Simulation summary

## SnSi4Ge5 (I-4)
LDA results
theoretical width of the largest electronic gap close to E_F: 0.469 eV
theoretical HOMO-LUMO energy gap ΔE_HL: 0.469 eV

## AlBSbAs (Pm)
r2SCAN results
formation enthalpy: 0.10 eV atom⁻¹

## perovskite lutetium chromite(100) surface, thickness t = 5.5 Å
PBEsol results
remark: not the ground state
nearest-neighbor distance averaged over all atoms: 1.936 angstrom
vertical distance between the film's topmost and bottommost nuclei: 4.584 angstrom
shortest interatomic contact: 1.869 angstrom

## CdMgS2 (P3m1), Ag replacing Cd, substitution level 1/9
PBE results
remark: doubtful: the moment doesn't fit the electron count, so bands are partly filled on this k-mesh
total spin moment per cell: 0.781 μ_B
maximum local spin moment: 0.163 μ_B

## YLuO3 (P3m1)
PBEsol results
average electron effective mass: 0.64 m₀

## ZrPtSi2(110) surface (Pmn2_1), thickness t = 10.0 Å
PBE results
work function Φ: 4.55 eV

## CoPdAs (Pnma)
PBEsol results
remark: doubtful: it includes the strain energy of another functional's geometry
formation enthalpy: -0.35 eV atom⁻¹

## CaMg2Bi2 (P-3m1)
PBE0@PBE results
theoretical bandgap: 1.71 eV

## CuInAl, (110) slab, thickness: approx. 9 Å
PBE results
remark: doubtful
mean density of states in a window of roughly ±0.2 eV centred on E_F: 0.501 states/eV per atom

## Si3C (R3m)
PET-OMat-S (machine-learned potential) results
V/N: 14.8 Å3/atom

## potassium fluorosilicate (K2SiF6), (110) slab, thickness of about 12 Å, with substitution of the outermost F by Br
HSE06 results
theoretical minimum direct band gap: 2.773 eV

## AlBNAs (R3m), (11-20) surface, 4.9 Å film
HSE06@PBE results
remark: doubtful: the step to a band edge, which was taken from another method's bands, may not hold here
theoretical minimum direct band gap: 1.183 eV